Calculated properties

r2SCAN gives intermetallic Hf2Pd5Pt (Pbam) a unscreened plasma energy of free electrons of 2.48 eV, a lowest plasmon of 9.77 eV, a sunlight absorbed by an opaque piece of 46 %, a daylight through a 10 nm film of 9 %, a width of hyperbolic range of 0.00 eV and a mean interband ε2 from 800 to 2500 nm of 6.8.

r2SCAN gives La3Mg4Rh4 (Immm) a states at the Fermi level per eV per atom of its element (La 5d) of 0.57, a states at the Fermi level per eV per atom of its element (La 4f) of 0.063 and a states at the Fermi level per eV per atom of its element (Rh 4d) of 0.24.

r²SCAN+rVV10 gives CaGaSb (calcium gallium antimonide) (Pnma) an elastic constant (C44) of 27.2 GPa, an elastic constant (C55) of 32.4 GPa and an elastic constant (C66) of 20.1 GPa.

r2SCAN predicts that intermetallic Ca4NiGa3 (Pmm2) (remark: metallic, and in good metals electrons carry most of the heat) has a bulk over shear modulus of 1.91, a longitudinal sound speed of 4.35 km/s, a transverse sound speed of 2.42 km/s, a mean sound speed of 2.69 km/s, a Debye temperature of 274 K and a minimum lattice thermal conductivity of 0.60 W/(m K).